## SnP (I4mm)
RPBE results
cell length a: 3.891 angstrom
lattice parameter c: 6.205 angstrom
lab value: a = 3.831, c = 5.963 Å (GeP type, tetragonal, high-pressure phase quenched to ambient, powder X-ray diffraction)